DFT results

## Ca3La2Ni7 [P-3m1, trigonal]
r2SCAN+rVV10 results
Wulff-averaged surface energy: 0.85 J/m2
percentage of total facet area from the dominant form in the equilibrium morphology: 52 %
flatness of the minimum-surface-energy crystal shape: 2.48
elongation of the Wulff shape: 1
Wadell sphericity of the Wulff polyhedron: 0.81
formation energy at a particle size of 5 nm: 0.020 eV atom⁻¹

## CeZr3C2N2 [P21/m]
DFT (r2SCAN) results
Wulff-averaged surface energy: 1.19 J/m2
percentage of total facet area from the dominant form in the equilibrium morphology: 55 %
flatness of the minimum-surface-energy crystal shape: 1.6
elongation of the Wulff shape: 1.01
Wadell sphericity of the Wulff polyhedron: 0.78
formation energy at a particle size of 5 nm: -1.260 eV atom⁻¹

## CsY4Bi3Te2 [R-3m, rhombohedral]
r2SCAN+rVV10 results
Wulff-averaged surface energy: 0.54 J/m2
percentage of total facet area from the dominant form in the equilibrium morphology: 74 %
flatness of the minimum-surface-energy crystal shape: 1.38
elongation of the Wulff shape: 1
Wadell sphericity of the Wulff polyhedron: 0.84
formation energy at a particle size of 5 nm: -1.184 eV atom⁻¹

## CsHf2GeTe2 [P6_3/mmc, hexagonal], face: (0 0 1)
r2SCAN+rVV10 results
Wulff-averaged surface energy: 0.64 J/m2
flatness of the minimum-surface-energy crystal shape: 1.46
elongation of the Wulff shape: 1
formation energy at a particle size of 5 nm: -0.835 eV atom⁻¹
{0001} Wulff area fraction: 41 %

## Sr4GeO6 [R-3c, rhombohedral]
DFT (r2SCAN) results
Wulff-averaged surface energy: 1.00 J/m2
percentage of total facet area from the dominant form in the equilibrium morphology: 29 %
flatness of the minimum-surface-energy crystal shape: 1
elongation of the Wulff shape: 1.21
Wadell sphericity of the Wulff polyhedron: 0.96
formation energy at a particle size of 5 nm: -2.624 eV atom⁻¹

## CsAgUTeS2 [Cmcm]
r2SCAN+rVV10 results
Wulff-averaged surface energy: 0.41 J/m2
percentage of total facet area from the dominant form in the equilibrium morphology: 32 %
flatness of the minimum-surface-energy crystal shape: 1.55
elongation of the Wulff shape: 1.02
Wadell sphericity of the Wulff polyhedron: 0.89
formation energy at a particle size of 5 nm: -1.132 eV atom⁻¹

## Y4SbTe4 [I4/m, tetragonal], face: (0 0 1)
DFT (r2SCAN) results
Wulff-averaged surface energy: 0.45 J/m2
percentage of total facet area from the dominant form in the equilibrium morphology: 53 %
flatness of the minimum-surface-energy crystal shape: 1.43
elongation of the Wulff shape: 1
Wadell sphericity of the Wulff polyhedron: 0.84
formation energy at a particle size of 5 nm: -1.417 eV atom⁻¹

## Rb2S2 [P-62m]
r2SCAN+rVV10 results
remark: with most of the surface rearranged
Wulff-averaged surface energy: 0.31 J/m2
percentage of total facet area from the dominant form in the equilibrium morphology: 49 %
flatness of the minimum-surface-energy crystal shape: 1
elongation of the Wulff shape: 1.02
Wadell sphericity of the Wulff polyhedron: 0.94
formation energy at a particle size of 5 nm: -1.019 eV atom⁻¹

## Sc2SeS [R-3m, rhombohedral]
DFT (r2SCAN) results
Wulff-averaged surface energy: 0.60 J/m2
percentage of total facet area from the dominant form in the equilibrium morphology: 100 %
flatness of the minimum-surface-energy crystal shape: 1
elongation of the Wulff shape: 1.01
Wadell sphericity of the Wulff polyhedron: 0.81
formation energy at a particle size of 5 nm: -1.871 eV atom⁻¹

## CsAlTa4Te4 [Immm, orthorhombic]
r2SCAN+rVV10 results
Wulff-averaged surface energy: 0.30 J/m2
percentage of total facet area from the dominant form in the equilibrium morphology: 59 %
flatness of the minimum-surface-energy crystal shape: 1.04
elongation of the Wulff shape: 5.26
Wadell sphericity of the Wulff polyhedron: 0.69
formation energy at a particle size of 5 nm: -0.529 eV atom⁻¹

## TiAl2Ge [I4/mmm, tetragonal]
DFT (r2SCAN) results
Wulff-averaged surface energy: 1.17 J/m2
flatness of the minimum-surface-energy crystal shape: 1
elongation of the Wulff shape: 1.05
Wadell sphericity of the Wulff polyhedron: 0.91
formation energy at a particle size of 5 nm: -0.231 eV atom⁻¹

## CsSi9P3 [Pmmn]
r2SCAN+rVV10 results
Wulff-averaged surface energy: 0.68 J/m2
percentage of total facet area from the dominant form in the equilibrium morphology: 60 %
flatness of the minimum-surface-energy crystal shape: 2.88
elongation of the Wulff shape: 1.02
Wadell sphericity of the Wulff polyhedron: 0.75
formation energy at a particle size of 5 nm: -0.043 eV atom⁻¹

## Y3O [P6_322, hexagonal]
DFT (r2SCAN) results
remark: with most of the surface rearranged
Wulff-averaged surface energy: 0.96 J/m2
flatness of the minimum-surface-energy crystal shape: 1
elongation of the Wulff shape: 1.11
Wadell sphericity of the Wulff polyhedron: 0.95
formation energy at a particle size of 5 nm: -1.341 eV atom⁻¹

## Y4ZrN4F2 [P-3m1]
r2SCAN+rVV10 results
Wulff-averaged surface energy: 0.64 J/m2
percentage of total facet area from the dominant form in the equilibrium morphology: 69 %
flatness of the minimum-surface-energy crystal shape: 4.44
elongation of the Wulff shape: 1
Wadell sphericity of the Wulff polyhedron: 0.62
formation energy at a particle size of 5 nm: -2.450 eV atom⁻¹

## ZrTiN2 [Fd-3m, cubic]
DFT (r2SCAN) results
Wulff-averaged surface energy: 1.46 J/m2
flatness of the minimum-surface-energy crystal shape: 1
elongation of the Wulff shape: 1
formation energy at a particle size of 5 nm: -1.741 eV atom⁻¹

## SrBi2O4 [C2/m, monoclinic]
r2SCAN+rVV10 results
Wulff-averaged surface energy: 0.34 J/m2
percentage of total facet area from the dominant form in the equilibrium morphology: 54 %
flatness of the minimum-surface-energy crystal shape: 2.29
elongation of the Wulff shape: 1.5
Wadell sphericity of the Wulff polyhedron: 0.75
formation energy at a particle size of 5 nm: -1.844 eV atom⁻¹

## Cs2PbHf2O6 [I4/mmm]
DFT (r2SCAN) results
Wulff-averaged surface energy: 0.21 J/m2
percentage of total facet area from the dominant form in the equilibrium morphology: 74 %
flatness of the minimum-surface-energy crystal shape: 5.07
elongation of the Wulff shape: 1
Wadell sphericity of the Wulff polyhedron: 0.60
formation energy at a particle size of 5 nm: -2.611 eV atom⁻¹

## CsSr5N10 [P4/mmm]
DFT (PBEsol) results
Wulff-averaged surface energy: 0.23 J/m2
percentage of total facet area from the dominant form in the equilibrium morphology: 60 %
flatness of the minimum-surface-energy crystal shape: 3.04
elongation of the Wulff shape: 1
formation energy at a particle size of 5 nm: -0.508 eV atom⁻¹

## TiS2 [C2/m]
r2SCAN+rVV10 results
Wulff-averaged surface energy: 0.30 J/m2
percentage of total facet area from the dominant form in the equilibrium morphology: 39 %
flatness of the minimum-surface-energy crystal shape: 1.91
elongation of the Wulff shape: 1.73
Wadell sphericity of the Wulff polyhedron: 0.78
formation energy at a particle size of 5 nm: -1.383 eV atom⁻¹

## Y10HfN12 [I4mm, tetragonal]
DFT (r2SCAN) results
Wulff-averaged surface energy: 0.61 J/m2
percentage of total facet area from the dominant form in the equilibrium morphology: 62 %
flatness of the minimum-surface-energy crystal shape: 3.27
Wadell sphericity of the Wulff polyhedron: 0.68
formation energy at a particle size of 5 nm: -1.751 eV atom⁻¹

## Sr3Ti4O11 [Cccm, orthorhombic]
r2SCAN+U results
Wulff-averaged surface energy: 1.05 J/m2
percentage of total facet area from the dominant form in the equilibrium morphology: 41 %
flatness of the minimum-surface-energy crystal shape: 1.31
elongation of the Wulff shape: 1.01
formation energy at a particle size of 5 nm: -3.308 eV atom⁻¹

## RbGe4Nb16Te16 [P4/m, tetragonal]
r2SCAN+rVV10 results
Wulff-averaged surface energy: 0.18 J/m2
percentage of total facet area from the dominant form in the equilibrium morphology: 68 %
flatness of the minimum-surface-energy crystal shape: 1
elongation of the Wulff shape: 7.94
Wadell sphericity of the Wulff polyhedron: 0.62
formation energy at a particle size of 5 nm: -0.558 eV atom⁻¹

## NaMg6Hf11Cd3ZnB30 [P31m, trigonal]
DFT (r2SCAN) results
Wulff-averaged surface energy: 0.73 J/m2
percentage of total facet area from the dominant form in the equilibrium morphology: 78 %
flatness of the minimum-surface-energy crystal shape: 6.94
elongation of the Wulff shape: 1
Wadell sphericity of the Wulff polyhedron: 0.54
formation energy at a particle size of 5 nm: -0.547 eV atom⁻¹

## CsAgUSe3 [Cmcm, orthorhombic]
r2SCAN+rVV10 results
Wulff-averaged surface energy: 0.46 J/m2
percentage of total facet area from the dominant form in the equilibrium morphology: 43 %
flatness of the minimum-surface-energy crystal shape: 1.42
elongation of the Wulff shape: 1.01
Wadell sphericity of the Wulff polyhedron: 0.87
formation energy at a particle size of 5 nm: -1.193 eV atom⁻¹

## Ti3Ru4Si [Im-3m, cubic]
DFT (r2SCAN) results
Wulff-averaged surface energy: 2.78 J/m2
flatness of the minimum-surface-energy crystal shape: 1
elongation of the Wulff shape: 1
Wadell sphericity of the Wulff polyhedron: 0.96
formation energy at a particle size of 5 nm: -0.585 eV atom⁻¹

## KHg2AlO4 [P2/c, monoclinic]
DFT (r2SCAN) results
Wulff-averaged surface energy: 0.33 J/m2
percentage of total facet area from the dominant form in the equilibrium morphology: 42 %
flatness of the minimum-surface-energy crystal shape: 1.14
elongation of the Wulff shape: 1.67
Wadell sphericity of the Wulff polyhedron: 0.87
formation energy at a particle size of 5 nm: -1.481 eV atom⁻¹

## Zr7N9 [Immm, orthorhombic]
DFT (r2SCAN) results
Wulff-averaged surface energy: 1.31 J/m2
percentage of total facet area from the dominant form in the equilibrium morphology: 54 %
flatness of the minimum-surface-energy crystal shape: 1.11
elongation of the Wulff shape: 1
Wadell sphericity of the Wulff polyhedron: 0.88
formation energy at a particle size of 5 nm: -1.587 eV atom⁻¹

## Ta3Nb2S2 [I4/mmm, tetragonal]
DFT (r2SCAN) results
Wulff-averaged surface energy: 0.37 J/m2
percentage of total facet area from the dominant form in the equilibrium morphology: 86 %
flatness of the minimum-surface-energy crystal shape: 11.43
elongation of the Wulff shape: 1
Wadell sphericity of the Wulff polyhedron: 0.41

## Li9Ba2Cu19 [P-3m1]
r2SCAN+rVV10 results
remark: with most of the surface rearranged
Wulff-averaged surface energy: 0.52 J/m2
percentage of total facet area from the dominant form in the equilibrium morphology: 67 %
flatness of the minimum-surface-energy crystal shape: 4.17
elongation of the Wulff shape: 1
Wadell sphericity of the Wulff polyhedron: 0.67
formation energy at a particle size of 5 nm: 0.119 eV atom⁻¹

## BaOs2P2 [I4/mmm, tetragonal], face: (0 0 1)
DFT (r2SCAN) results
Wulff-averaged surface energy: 1.19 J/m2
percentage of total facet area from the dominant form in the equilibrium morphology: 37 %
flatness of the minimum-surface-energy crystal shape: 1.9
elongation of the Wulff shape: 1
Wadell sphericity of the Wulff polyhedron: 0.88
formation energy at a particle size of 5 nm: -0.604 eV atom⁻¹

## RbY20Ge18Te2 [Cmmm, orthorhombic]
DFT (r2SCAN) results
Wulff-averaged surface energy: 0.35 J/m2
percentage of total facet area from the dominant form in the equilibrium morphology: 75 %
flatness of the minimum-surface-energy crystal shape: 5.33
elongation of the Wulff shape: 1.18
Wadell sphericity of the Wulff polyhedron: 0.57
formation energy at a particle size of 5 nm: -0.897 eV atom⁻¹

## Na3TaTe4 [Pmn2_1, orthorhombic]
r2SCAN+rVV10 results
Wulff-averaged surface energy: 0.26 J/m2
flatness of the minimum-surface-energy crystal shape: 1.18